Simulation summary

compound; space group; case; functional; remark; result
β-Si3N4(0001) (NH2: 6.0 nm⁻², NH: 6.0 nm⁻²); -; "band of the rock of CH2 bonded to C and N (mixed with the rock of CH3 bonded to C; the lower in wavenumber of 2 such; one mode per cell) at the reacting site before the step N-Hf(NH2)(NEtMe)2* + NH3 → N-Hf(NH2)2(NEtMe)* + HNEtMe (earlier: Hf(NEtMe)4 binds at N-H and loses NEtMe as HNEtMe, then NH3 replaces the grafted group's NEtMe with NH2, releasing HNEtMe), cell covering 1.5 square nanometres"; r2SCAN+rVV10; -; contribution of the assigned motion to the band 45 %
amorphous In2O3 (a-In2O3); -; "H atom (neighbours In at 1.72 Å (which has 5 O); nearest O at 2.53 and 2.72 Å) at interstitial H (charge -1; as H on metal; nearest metals In at 1.7 Å, In at 3.1 Å, In at 3.1 Å, In at 3.2 Å and In at 3.5 Å)"; HSE06 on r2SCAN geometries; "such values missed their lab check, which had only other elements; a learned potential made the glass; usually not the lowest form at this charge; includes a lasting rearrangement of the glass"; "²H quadrupole coupling C_Q (eQV_zz/h) 0.059 MHz; quadrupolar asymmetry parameter η_Q 0.07"
monoclinic HfO2; P21/c; Lu on Hf's site next to Si on Hf's site, charge -1, atom: Lu with 7 O at 2.12 to 2.32 Å, part of the defect; r²SCAN; -; net Bader charge on Lu in the ground state 2.21 e
an N dangling bond (backed by three Ga) with Se in place of the N near the interface of Si3N4 on the polar faces of GaN; -; 1.1 Å into the GaN from interface 2, the N face, (000-1), of GaN against Si3N4; HSE06; "one site in one model; this method missed its lab check"; isotropic 14N hyperfine parameter at the most spin-polarized atom in charge state +1 27.9 MHz
Cl elimination from adsorbed Al(CH3)2Cl to adsorbed Al(CH3)2 on Al-terminated Al3Ta(110) already carrying 8.6 Cl/nm²; -; 1.4 nm² of surface per periodic cell; harmonic transition-state theory on RPBE//rev-vdW-DF2; "the layer has a lower arrangement that the search missed; the surface itself rearranges; the layer rearranges into a higher form than its reference, and a lower one may exist; may include a further rebuilding of the surface; may be too fast, as any rise to the separated fragments isn't counted"; log10 of the reactive sticking probability at 300 °C, assuming no blocking by the layer -34.8
c-boron nitride; -; O–C complex (O_{N}–C_{B}), charge -1, Cs symmetry, atom: the defect's C, with 2 N and 1 B as neighbours; r²SCAN; -; "Einstein frequency along the stiffest axis (all other atoms fixed) 1062 cm⁻¹; middle principal Einstein frequency of the atom with the rest of the lattice held fixed 1026 cm⁻¹; ν̃_E (softest axis, all other atoms fixed) 658 cm⁻¹"
Ga3AlP4; P-43m; Rh on Al's site, an ordered alloy; HSE06; "a lower state may be missing; a charge may not be stable"; "ZPL (e⁻ capture at q = +1) 1.42 eV; Franck–Condon relaxation energy on electron trapping by the +1 charge state 0.24 eV; mean phonon energy E_ph for capture of an electron by the +1 charge state 27 meV; lower bound to the Huang-Rhys S factor for electron capture at a centre in charge state +1 8.7; classical barrier height E_b for radiationless electron capture at defect charge +1 1.47 eV; vertical emission energy for radiative electron capture by the +1 state 1.18 eV"
cyclo[CH(SiCl3)CHCHCHCH]* → cyclo[CH(SiCl2)CHCHCHCH]* + Cl* on Si/Ti-terminated Ti5Si3(0001); -; -; RPBE//rev-vdW-DF2; the program warned about an electronic state; "activation energy from the adsorbed reactant 0.68 eV; apparent activation energy relative to the gas-phase reactant 0.14 eV"
a single Rh adatom at a close-packed step of Ag(100); -; -; r2SCAN+rVV10; "this method missed its lab check on metal adatoms; the adatom is metastable, as it's lower once it enters or rearranges the surface"; adatom adsorption energy at the lower step edge, referenced to the isolated atom (negative if bound) -3.743 eV
water-induced W–O bond scission in aqueous WO2(OH)-OWO2OH (a molecular model of WO3); -; 1 additional explicit water molecule(s), neat water, hydrolysis pathway; ωB97M-V/C-PCM//B3LYP-D4; "this method missed its lab check; includes the metal's uptake of water; the metal may hold too few waters; forms with a further bridge, which can be much lower, were left out"; "complexation free energy at 25 °C (reactant complex minus separated reactants) -33.5 kJ/mol; transition-state Gibbs energy with respect to the separated reactants (W–O scission, 25 °C) -8.2 kJ/mol; ΔG_PC relative to isolated reactants (T = 25 °C) 9.5 kJ/mol"
platinum dialuminide; Fm-3m; Sn diffusion by exchange with a vacancy, substitutional on the Al site, paired with an Al vacancy, chemical potentials limited by the elemental phases or spontaneous vacancy formation, competing compounds neglected; RPBE on r2SCAN geometries; "the same calculation in r2SCAN missed its lab check; diffusion in real samples may be far faster"; "Q with thermal equilibrium vacancies (Pt-rich limit) 1.51 eV; Q with thermal equilibrium vacancies (Al-rich limit) 2.83 eV"
the transition state for diffusion of N into the Al-terminated γ-TiAl(110) surface; -; indices of the four-atom cell, 1.5 N atoms/nm², between its most stable site up to 2.15 Å deep and that 2.15 to 5 Å deep; rev-vdW-DF2; -; "perpendicular height of nitrogen measured from the outermost atoms of the clean surface -4.27 angstrom; shortest N–Al distance 1.83 angstrom; shortest N–Ti distance 1.88 angstrom; N Bader charge -1.98 e"
hydroxylated α-Al2O3(0001) slab carrying 15.3 bridging OH groups per square nanometer of surface; -; "O atom (in CH3AlClO3; bonded to O and Al; accepting an H bond from O) of the adsorbed product of the step O-AlMeCl* + O3 → O-AlCl(OOOMe)* (earlier: AlMe2Cl monomer binds at O-H and loses Me as CH4), areal coverage of 0.73 per square nanometer"; r2SCAN on r2SCAN+rVV10 geometries; the product may have lower forms; net Bader charge of the oxygen atom in the ground state -0.72 e
germanium-I; -; Sb-vacancy complex (V_{Ge}–Sb_{Ge}), at the measured lattice, charge -2, spin 1/2, about Cs symmetry, nucleus: Ge with 4 Ge at 2.46 to 2.53 Å, 2.53 Å from the atom with the most spin, mean of 2 alike; r2SCAN on HSE06 geometries; probably depends on the cell's size; net unpaired spin inside the atomic Voronoi polyhedron 0.059 electrons
a-InGaZnO (In:Ga:Zn = 2:1:3); -; "Ga atom (neighbours O at 1.81, 1.82, 1.83 and 2.00 Å; nearest metal In at 2.96 Å; 2.51 Å from the defect) at interstitial H (charge +1; as a hydroxyl; nearest metals Zn at 2.3 Å, Ga at 2.5 Å, Ga at 2.6 Å, In at 2.6 Å and In at 2.9 Å)"; r²SCAN; "such values missed their lab check; a learned potential made the glass"; "⁷¹Ga quadrupole coupling C_Q (eQV_zz/h) 26.9 MHz; quadrupolar asymmetry parameter η_Q 0.27"
beta-Ga2O3; C2/m; Hf on Ga's site next to Li on Ga's site, charge +1, spin 1, on the Ga site with 4 O at a mean 1.84 Å and the Ga site with 6 O at a mean 2.00 Å, about C1 symmetry, nucleus: Ga with 6 O at 1.93 to 2.06 Å, 2.01 Å from the atom with the most spin; DD-PBE0 on HSE06 geometries; -; "C_Q(⁶⁹Ga) 12.4 MHz; net unpaired spin inside the atomic Voronoi polyhedron -0.007 electrons"
pristine tantalum (110) substrate; -; "surface Ta atom (bonded to 10 Ta, and to 2 O of the adsorbate; 0.1 Å above the adsorbate-free surface's top heavy atom) beside reacted O2 (split into 2 × O (on Ta)), areal coverage of 0.81 per square nanometer"; RPBE ΔSCF on r2SCAN+rVV10 geometries; other products may be lower; "Ta 4f7/2 core-level binding energy relative to E_F (calibrated against one experimental peak) 22.64 eV; XPS chemical shift of Ta 4f7/2 from the substrate component 1.07 eV"
4H-silicon carbide; -; Ti–N complex (Ti_{Si}–N_{C}), 4H polytype, charge 0, spin 1/2, on the hexagonal site of C and the quasi-cubic site of Si, about Cs symmetry, nucleus: C with 3 Si at 1.85 Å and 1 Ti at 2.13 Å, 2.13 Å from the atom with the most spin; HSE06; -; "¹³C Fermi contact term a -15.4 MHz; axial component b of the carbon-13 hyperfine tensor (A∥ = a + 2b) -0.87 MHz; net unpaired spin inside the atomic Voronoi polyhedron 0.014 electrons; s contribution to the site's PAW-sphere spin magnetisation -0.002 electrons; N_p↑ − N_p↓ in the atom's PAW sphere -0.008 electrons"
HZO; Pc; zirconium–oxygen divacancy (V_{Zr}–V_{O}), at an O site coordinated by 1 Hf and 2 Zr (mean distance 2.11 Å), magnetic moment 0 μB in charge state 0 and 1 μB in charge state -1; HISS; one charge is never the lowest (negative U); "configuration coordinate displacement ΔQ for the 0/-1 transition 4.01 amu^½ Å; peak atomic displacement for the 0/-1 charge-state pair 0.61 angstrom"
a Si dangling bond (backed by two Si and one O) near the interface of Al2O3 on Si(001); -; 0.6 Å into the Si from interface 2, the lower (001) face of Si against Al2O3, total charge 0, reaction: Si-F + H2O → Si-OH + HF; HISS + transition-state theory with a kT/h prefactor; "one path at one site in one model; an end point may not be fully relaxed; not checked against measurements"; "decadic logarithm of the forward rate constant in 1/s, corrected for zero-point energy, at 125 °C -12.7; decadic logarithm of the forward rate constant in 1/s, corrected for zero-point energy, at 400 °C -2.0"
near-interfacial Ge_i defect in a heterostructure of HfO2/SiO2 on Si0.75Ge0.25(001) epitaxially strained to Si; -; 0.9 Å into the Si0.75Ge0.25 from interface 4, the lower (001) face of Si0.75Ge0.25 against SiO2, bonded to 3 O at charge +2, bonded to 2 Si at charge -1; HSE06; "one site in one model; this method missed its lab check"; isotropic 73Ge hyperfine parameter at the most spin-polarized atom in charge state +1 -171.6 MHz
GaN with SiO2 films on its polar faces; -; "N vacancy with added O (charge 0; spin moment 1 μB; 1.4 Å into the GaN from the interface at the Ga face (0001) of GaN; nearest its centre are O at 0.0 Å, Ga at 2.0 Å and Ga at 2.0 Å) in a stack"; PBEsol on HSE06 geometries; "atoms' shifts narrowly missed their lab check; one small model of the interface"; "defect-induced initial-state Ga 2p binding-energy shift for one atom 2.0 Å from the defect center (lower-valued of 2 site types at that distance) 0.27 eV; average initial-state Ga 2p BE shift due to the defect for the 2 atoms in the higher-valued of 2 groups 2.0 Å from its center 0.36 eV; initial-state Ga 2p BE with the defect minus that without it, for one atom 2.2 Å from the defect center -0.21 eV; initial-state O 1s BE with the defect minus that without it, for one atom 3.0 Å from the defect center 0.10 eV; initial-state N 1s BE with the defect minus that without it, for one atom 3.0 Å from the defect center 0.16 eV; defect-induced ΔE_B(N 1s) (initial state, averaged over 2 atoms 3.1 Å from the defect center) 0.14 eV"
SiH2Cl2 on Si-terminated IrSi(011) (cell axes b < a < c) pre-covered with 19.1 Ir/nm²; -; 1.57 nm² of surface per periodic cell; rev-vdW-DF2; "the surface itself rearranges; it may split as it lands"; "sum of net atomic Bader charges over the adsorbate 0.10 e; ΔWF on adsorption -0.67 eV; maximum harmonic vibrational wavenumber of the adsorbate 2220 cm⁻¹"
amorphous InZnO_x (In/Zn = 1/2); -; "12 O atoms (those within 4 Å of the defect) at interstitial H (charge -1; as H on metal; nearest metals Zn at 1.6 Å, In at 2.2 Å, Zn at 2.4 Å, Zn at 3.1 Å and In at 3.3 Å)"; r²SCAN; "not checked against measurements; a learned potential made the glass; usually not the lowest form at this charge; without the cell's charged background, about 0.2 eV higher per unit of positive charge"; mean initial-state O 1s core-level shift (CLS) in binding energy vs. the same atoms without the defect -0.15 eV
(101) face of α-cristobalite SiO2 carrying 4.9 NH2 per nm²; -; "etch step (*O)2Si(OH)2 + H2O(g) + H2O(g) → (*O)Si(OH)3 + *OH + H2O(g) (H2O breaking the Si-O back bond, with a second H2O as the proton's relay; once the site has reacted with 1 H2O), computational cell spanning 1.63 nm² in the surface plane"; RPBE//r2SCAN+rVV10; "r2SCAN+rVV10 missed its lab check on barriers; a better way to the gas may need less; a higher saddle may lie on the way; a lower path may exist; the surface is metastable, as it has a lower form"; overall barrier height (greatest energy of any state above any preceding one, desorption steps included) 1.34 eV
amorphous GaZnO_x (Ga/Zn = 1/5); -; O atom (of those within 4 Å) whose 1s level changes most at an O vacancy holding one H (charge +1); LAK on r2SCAN geometries; "such values missed their lab check; a learned potential made the glass; some sites include a lasting rearrangement of the glass"; "average absolute ¹⁷O quadrupole coupling constant C_Q for 22 sites 3.68 MHz; minimum absolute nuclear quadrupole coupling constant C_Q of oxygen-17 among 22 sites 1.48 MHz; upper end of the range of ¹⁷O C_Q magnitudes across 22 sites 5.75 MHz; standard deviation (1σ) of the magnitude of the ¹⁷O quadrupolar coupling constant C_Q over 22 sites 1.17 MHz; average absolute ¹⁷O quadrupole coupling constant C_Q for the 7 sites where O is bonded to 1 Ga and 2 Zn 4.75 MHz; average absolute ¹⁷O quadrupole coupling constant C_Q for the 7 sites where O is bonded to 1 Ga and 3 Zn 2.68 MHz"
aqueous-phase F⁻ attack that cleaves the Si–N bond of the SiN_x model cluster Si(NH2)3-NH2; -; 1 M etchant, 4 more waters treated explicitly, associative channel; ωB97M-V/SMD//B3LYP-D4; this method missed its lab check; "electronic energy change from the separated reactants to transition state 3 (Si-N bond dissociation) -14.4 kJ/mol; product complex (PC) electronic energy relative to infinitely separated reactants -89.5 kJ/mol"
interfacial diffusion of N at the Cu(111)/Ru(0001) coincidence interface; -; 13:12 coincidence cell, rotation angle 16.1°, Ru strained by -2.7% and -2.7%; RPBE; "the same calculation in r2SCAN missed its lab check; an idealized interface; metastable, as the host can rebuild around the defect"; "[-101] diffusion activation energy, migration plus any defect formation 1.11 eV; [1-21] diffusion activation energy, migration plus any defect formation 1.11 eV; minimum activation energy over directions, referenced to bulk diffusion 0.25 eV; lowest grain-boundary diffusion activation energy relative to bulk, including the segregation energy -1.49 eV"
IGZO; P2/m; W atom occupying an In lattice site (W_{In}), Ga and Zn ordered in rows, charge +2, spin 1/2, on the In site with 6 O at a mean 2.19 Å, about Ci symmetry, nucleus: W with 6 O at 1.92 to 2.04 Å, part of the defect and with the most spin; PBEsol on HSE06 geometries; "transition-metal guests' couplings missed their lab check; sensitive to the k-mesh; much of the isotropic part may be the PAW potential's error; the PAW potential made test molecules' isotropic parts too large; the orbital term is left out, and may be large; the isotropic part lacks core polarization"; ¹⁸³W isotropic hyperfine coupling constant -0.29 MHz
a-InGaZnO (In:Ga:Zn = 3:2:1); -; O atom (bonded to 2 In and 1 Ga at 1.81 to 2.22 Å), quenched sample no. 3, free of defects; HSE06 on r2SCAN geometries; "such values missed their lab check; a learned potential made the glass; the sign means little, as η is near 1"; ¹⁷O C_Q 5.22 MHz
amorphous Al2O3/amorphous InGaZnO4 heterostructure; -; "O atom (bonded to 1 Ga at 1.83 Å, 1 Al at 1.84 Å and 1 Cu at 1.91 Å; bonded to the added Cu; 0.7 Å into the amorphous InGaZnO4 from the interface) at Cu on Ga's site with added H (charge 0; spin moment 1 μB; 1.5 Å into the amorphous InGaZnO4 from the interface) in a stack"; r2SCAN ΔSCF on HSE06 geometries; "atoms' shifts narrowly missed their lab check; one small model of the interface; the mean of any spin-split line; includes a wider rearrangement of the stack"; ΔBE(O 1s) vs. the interior mean of defect-free amorphous InGaZnO4 0.15 eV
gas-phase silylation Ni(Me-amd)2 + Si2H6 → Ni(Me-amd)(SiH3) + SiH3N(C(CH3)(NCH3))(CH3); -; Me-amd: N,N'-dimethylacetamidinate; PBE0-D3(BJ)//ωB97X-D3(BJ); "not checked against measurements; the saddle lies below the separated products; a far lower saddle may exist"; enthalpy barrier at 298 K with respect to the free reactants on the triplet potential energy surface 36.0 kJ/mol